Rb2PdSeS in C2/m, No. 12 by DFT (LDA) → V/N 26.0 A^3/atom